First-principles data

We ran PBE on the (001) surface of orthorhombic N3Ti2Zr in Immm, no. 71 (4.6 Å film) and found that its surface energy σ is 2.86 J/m2.